formula; system; functional; remark; ΔΔE_TS (covered − clean, each vs. gas phase) [eV]
reaction CH3OH* → CH3* + OH* on Ru(0001) precovered with 1.9 (EtCp) per nm²; slab area 1.59 × 10⁻¹⁴ cm² per cell; optB88-vdW//rev-vdW-DF2; "the same calculation in rev-vdW-DF2 missed its lab check on clean surfaces' barriers; a structure isn't fully relaxed; it binds differently on the clean surface; the clean surface's cell may differ in width"; -0.09
the reaction MoF* → Mo* + F* on Mo(110) precovered with 10.7 F per nm²; 1.12 nm² cell; RPBE//rev-vdW-DF2; "the layer has a lower arrangement that the search missed; the saddle has no imaginary mode on a rigid slab; the layer rearranges into a higher form than its reference, and a lower one may exist"; 0.75